[r2SCAN] aluminium nitride (P6_3mc), Al-site Y at a full basal ⟨a⟩ screw dislocation, Burgers vector 1/3⟨11-20⟩, line along ⟨11-20⟩, core structure: shuffle set, in the middle of a six-membered ring, one defect per 12.4 Å of line: shortest bond length of Y at the dislocation core in the 0 charge state = 2.22 angstrom, Loewdin partial charge of the yttrium atom at the dislocation core, for overall defect charge 0 = 1.08 e, distance r from the core center, most stable site, charge state 0 = 1.2 angstrom, Voronoi excess volume, before segregation, of its most favourable core site at charge 0 = 3.4 %
[optB88-vdW//rev-vdW-DF2] Mo(acac)3* on Mo(110) with 14.3 Al* per nm², 1.75 nm² cell, acac: acetylacetonate (remark: the same calculation in rev-vdW-DF2 missed its lab check on clean surfaces; it binds differently on the clean surface): change in adsorbate binding energy from the clean surface (positive = weakened, negative = strengthened) = 5.62 eV
[ωB97X-D3(BJ)] Rh(hfac)(CO) + CH3CH2I → Rh(C2H5)(hfac)I(CO) (gas phase, oxidative addition), hfac: hexafluoroacetylacetonate: Δ‡S at 298 K and 1 bar (singlet PES, referenced to separated reactants) = -185.7 J/(mol K), ZPVE term in the enthalpy barrier for the singlet channel with respect to infinitely separated reactants = 0.2 kJ mol⁻¹
[r2SCAN] cubic SrTiO3 (Pm-3m) with Sb on 3.7% of the Ti sites (6.2×10²⁰ cm⁻³), periodic array of neutral dopants, at the undoped r2SCAN lattice, no spin-orbit coupling (remark: not checked against measurements; forms that distort the whole host were lower): Fermi level relative to the conduction band minimum of the undoped host at the same electron concentration with a jellium background = 0.112 eV
[HSE06 ΔSCF on r2SCAN geometries] cubic yttrium(III) oxide (Ia-3), fluorine–aluminum complex (F_O–Al_Y), charge +1, on the Y site with 6 O at 2.25 to 2.33 Å, atom: F with 3 Y at 2.25 to 2.31 Å, 3 O at 2.77 to 2.86 Å and 1 Al at 2.91 Å, part of the defect (remark: such values missed their lab check, which had only other elements): F 1s XPS chemical shift vs. F on the O site (q = +1) = -0.50 eV
[RPA on r2SCAN's orbitals] an extra K atom in amorphous Y2Si2O7, charge +1, mean over cells (remark: not checked against measurements; a learned potential made the glass; a lower path may be missing; from 1 of 2 cells): E_m − E_m(r2SCAN) for migration 10 Å from the lowest site = -0.01 eV
[PBE0-D3(BJ)//ωB97X-D3(BJ)] the gas-phase dissociative electron attachment e⁻ + V(NtBu)Br3 → V(NtBu)Br2 + Br⁻ (remark: not checked against measurements; the double hybrid and the other functionals disagree): thermochemical threshold at 0 K = -0.43 eV
[r2SCAN+rVV10] BPSG (Si28B6P4O75 model, Si:B:P = 14:3:2), reaction B-O + HBr → B-Br + H-O of one molecule with one B-O bond, at one 1.35 Å bond picked as typical, with the attacked B bonded to 3 O, and the leaving O to 1 B and 1 Si at an angle of 142° to the bond, before the molecule comes (remark: the glass is a bond-switching model): q_Bader(attacked B) = 2.43 e, Bader charge on the leaving O atom = -1.62 e
[HSE06] boron nitride (F-43m), chromium atom occupying a boron lattice site (Cr_B), charge 0, spin 3/2, about C2v symmetry, nucleus: B with 4 N at 1.53 to 1.58 Å, 2.66 Å from the atom with the most spin, mean of 4 alike (remark: in a test radical the isotropic part was over 25% off the all-electron value): A(¹¹B) principal value (smallest in magnitude) = 4.81 MHz, ¹¹B principal hyperfine component A_2 (intermediate in magnitude) = 5.12 MHz, ¹¹B principal hyperfine component A_zz (largest in magnitude) = 8.87 MHz, core-polarization correction to the ¹¹B Fermi-contact hyperfine coupling = -0.29 MHz
[r2SCAN with a full core hole] amorphous In-Ga oxide (In:Ga = 3:1), O atom (of a hydroxyl; neighbours Ga at 2.00 Å (which has 6 O), In at 2.14 Å (6 O); H at 0.979 Å; 0.98 Å from the defect) at interstitial H (charge +1; as a hydroxyl; nearest metals Ga at 2.5 Å, In at 2.5 Å, Ga at 2.7 Å, In at 2.7 Å and Ga at 3.0 Å), 1 eV broadening, energy scale calibrated to ZnO's measured peak (remark: not checked against measurements; a learned potential made the glass; includes a lasting rearrangement of the glass): absolute height of the 1st of 2 peaks in the oxygen K-edge absorption spectrum = 1.37 Mb, X-ray absorption cross-section σ at the 2nd of 2 O K-edge peaks = 1.31 Mb
[r2SCAN-D4//ωB97X-D3(BJ)] ligand-exchange reaction IrF6 + Al(N(CH3)2)3 → Ir(N(CH3)2)F5 + Al(N(CH3)2)2F in the gas phase (remark: not checked against measurements; spin-contaminated; strong spin-orbit coupling is left out): 298 K reaction enthalpy = -251.7 kJ mol⁻¹
[HSE06 on r2SCAN geometries] amorphous In-Ga-Zn-O (In:Ga:Zn = 2:1:2), In atom (bonded to 5 O; 3.95 Å from the defect) at an O vacancy holding two H (charge 0; as two H on metals; the missing O was bonded to 1 In, 1 Ga and 1 Zn; nearest metals Ga at 1.7 Å, Zn at 2.1 Å, In at 2.2 Å, Zn at 3.4 Å and Ga at 3.5 Å) (remark: such values missed their lab check, which had only other elements; a learned potential made the glass): QCC C_Q for In-115 = 318 MHz
[rev-vdW-DF2] clean wurtzite ZnO(10-10), ordered monolayer of the phosphonic acid C6H2F5O3P (R-PO(OH)2 → RPO3H* + H*, R = pentafluorophenyl, H* on a surface anion), 2-molecule cell, 2.39 molecules/nm² (remark: not checked against measurements; protons moved, so the layer isn't quite the equation's product): ΔE_rxn per molecule (vs uncoated surface + gas, negative if favourable) = -3.57 eV, monolayer formation energy per unit area from the uncoated surface and the gas (negative if favourable) = -8.5 eV/nm²
[optB86b-vdW on r2SCAN geometries] zirconium disilicide (Cmcm), sodium diffusing by the vacancy mechanism, replacing Si, paired with a vacancy on the Si sublattice, axis lengths c < a < b (remark: not checked against measurements; activation energies built on it missed their lab check): E_m along [100] = 1.04 eV, upper-bound migration barrier for diffusion in the (010) plane = 1.05 eV, upper-bound activation energy for migration in three dimensions = 1.98 eV, peak energy of the highest impurity–vacancy exchange step, measured from the most strongly bound impurity–vacancy pair = 1.04 eV
[HSE06] monoclinic HfO2 (P21/c), Si on Hf's site next to Si on Hf's site, net spin 0 μB at charge -2 and 1 μB at charge -3, in a metastable form at charge -2 (remark: a lower electronic state was found; one charge is never the lowest (negative U); the pair isn't bound at some charges; one vibration describes it poorly; from an extrapolated curve; such values missed their lab check): Huang–Rhys factor in charge state -3, starting from the geometry of charge state -2 = 63
[r2SCAN+rVV10] otherwise clean (110)-oriented InAs surface, reaction H* + H* → H2(g) (recombinative desorption) at two bonded surface atoms (In-H and As-H), surface supercell of 1.57 nm²: QTAIM (Bader) charge of the reacting As atom at the transition state = -0.62 e, QTAIM (Bader) charge of the reacting In atom at the transition state = 0.84 e
[CCSD(T)//ωB97X-D3(BJ)] gas-phase dissociation AlMe2(CH2SiMe3) → AlMe2 + CH2SiMe3 (remark: not checked against measurements): bond dissociation energy (BDE) at 0 K = 3.62 eV
[r2SCAN-D4//ωB97X-D3(BJ)] the gas-phase oxidative addition Pt(CH3)2(CO)2 + CH4 → PtH(CH3)3(CO)2 (remark: the same calculation in ωB97M-V missed its lab check on activation energies): ΔH‡(298 K) relative to separated reactants on the singlet surface = 219.3 kJ mol⁻¹
[rev-vdW-DF2] SiH4* → SiH3* + H* on CsCl-type RuSi(110), Ru/Si termination, 6.2 CO per nm² precoverage, A = 0.97 nm² (remark: not checked against measurements; it may split as it lands): ΔE of reaction with adsorbates at infinite separation = -0.28 eV
[HISS] diamond cubic Si (Fd-3m), Al on Si's site next to interstitial C, net spin 0 μB at charge +1 and 1 μB at charge 0, in a metastable form at charge +1 (remark: the same atoms are lower as another defect; one charge would lose its carrier to a band): offset ΔQ of the potential energy curve minima for charge states +1 and 0 = 1.24 amu^½ Å, maximum atomic displacement between charge states +1 and 0 = 0.14 angstrom
[r2SCAN+rVV10] wz-Zn0.67Mg0.33O alloyed with Se at an anion fraction of 4.17%, cell and ions relaxed to zero stress, single Zn32Mg16O46Se2 SQS cell: average Born dynamical charge of Zn transverse to the c axis = 2.01 e, mean Born dynamical charge of Zn along [0001] or [001] (c axis) = 2.07 e, average Born dynamical charge of Mg transverse to the c axis = 1.92 e, mean Born dynamical charge of Mg along [0001] or [001] (c axis) = 2.03 e, average Born dynamical charge of O transverse to the c axis = -2.01 e, mean Born dynamical charge of O along [0001] or [001] (c axis) = -2.08 e
[r2SCAN with semicore states] Ga2O3 in the amorphous phase, Ga atom (bonded to 5 O at 1.82 to 2.10 Å), quenched structure 8, no defects (remark: such values missed their lab check; a learned potential made the glass): nuclear quadrupole coupling constant C_Q of ⁷¹Ga = -16.1 MHz
[HISS] rutile titania (P4_2/mnm), platinum atom occupying a titanium lattice site (Pt_Ti), μ_tot(q = +2) = 2 μB, μ_tot(q = +1) = 1 μB (remark: the spin is unsure; the carrier changes its orbital on the way; depends on the cell's size; from an extrapolated curve; such barriers missed their lab check, and real ones can be far lower): classical barrier for electron capture at charge state +2 (configuration-coordinate diagram) = 1.33 eV
[RPBE//rev-vdW-DF2] CH4(ads) → CH3(ads) + H(ads) on Si-terminated CoSi2(111) at a CH3 precoverage of 5.4 nm⁻², A = 1.12 nm² (remark: the surface itself rearranges): reaction barrier measured from the adsorbed reactant = 1.69 eV, energy of the activated complex relative to the reactant in the gas phase = 1.78 eV, transition-state energy relative to that on the clean surface, both referenced to the gas phase = 0.16 eV